Computed values

r²SCAN molecular dynamics predicts that one impact of a neutral 6.8 eV Xe atom on clean (111) surface of platinum (polar angle of incidence 45°, impact parameters of 1.71 Å and 0.47 Å with respect to two first-layer Pt atoms, surface temperature 0 K, depth counted downward from the top host atom) (remark: one trajectory, not a mean) has a distance of the incident particle from the nearest target atom 1.3 fs into the simulation of 4.46 Å, a distance of the incident particle from the nearest target atom 24 fs into the simulation of 3.99 Å, a distance of the incident particle from the nearest target atom 44.4 fs into the simulation of 3.64 Å, a distance of the incident particle from the nearest target atom 64.9 fs into the simulation of 3.15 Å, a distance of the incident particle from the nearest target atom 85.6 fs into the simulation of 2.63 Å and a distance of the incident particle from the nearest target atom 107.8 fs into the simulation of 2.26 Å.
DFT (LDA) predicts that anatase TiO2 with 2 Dy for Ti and 1 O vacancy in 16 formula units (lowest arrangement found, stress-free) (remark: the same calculation in r2SCAN+rVV10 missed its lab check; the rutile cell is partly reconstructed; the rutile cell can't hold a distortion that may lower it; the anatase cell is probably only metastable; these methods wrongly put other TiO2 phases below rutile) has an energy with the rutile phase taken as zero of -20.4 meV per formula unit.